Compound	Space group	Case	Method	Remark	Result
GeSe	-	atomically thin sheet, uniaxially strained by +1.5% along a shortest lattice vector	DFT (PBEsol)	-	hole mass (harmonic mean over directions) 0.114 m_e; energy relative to the unstrained cell 1.085 meV/atom; uniaxial stress, positive in tension 0.646 N/m
Hg2Zn6S7Se	P3m1, no. 156	under biaxial strain of +2% in the (11-20) plane	DFT (PBE)	-	hole mass (harmonic mean over directions) 0.449 m_e; energy relative to the unstrained cell 5.516 meV/atom; mean in-plane stress, positive in tension 2.182 GPa
ScCu2InO4	C2/m, no. 12	under biaxial strain of -1.5% in the (010) plane	DFT (PBEsol)	doubtful	hole mass (harmonic mean over directions) 2.740 m_e
MgCu2O4	I41/a, no. 88	external pressure of 3 GPa	WC	-	hole mass (harmonic mean over directions) 2.761 m_e
Cu3In2AlO6	C2/m, no. 12	+3% biaxial strain in (001), no Poisson relaxation	DFT (PBE)	doubtful: the gap is so narrow that the bands may be inverted	hole mass (harmonic mean over directions) 2.688 m_e
ordered Ga0.4Al0.6As	I-4m2, no. 119	external pressure of 6 GPa	PBE+D3	-	hole mass (harmonic mean over directions) 0.201 m_e
SnGeO4	P-421m	-	GLLB-SC	-	hole mass (harmonic mean over directions) 2.173 m_e
MgGeN2	R-3m	-	DFT (PBEsol)	-	hole mass (harmonic mean over directions) 0.702 m_e; shear modulus (Hill average) 152.8 GPa; Young's modulus (Hill average) 364.5 GPa; elastic constant C11 454.1 GPa; elastic constant C12 113.6 GPa
SiGe	P21/m	-	DFT (PBEsol)	-	hole mass (harmonic mean over directions) 0.143 m_e
ordered MoS1.5Se0.5	P3m1, no. 156	+3.6% [11-20]/[0001] shear strain	GFN1-xTB (tight binding)	doubtful: it relaxed to a cell whose proportions differ from the given one's by over 8%	hole mass (harmonic mean over directions) 1.205 m_e; energy relative to the unstrained cell 0.464 meV/atom; shear stress 0.214 GPa
Mg2TiSiO6	R3, no. 146	uniaxial strain ∥ [11-20]: +1.2%	DFT (PBEsol)	doubtful	hole mass (harmonic mean over directions) 2.056 m_e
Ca2TiMnO6	Fm-3m, no. 225	-	DFT (PBEsol)	not the ground state; doubtful	hole mass (harmonic mean over directions) 2.568 m_e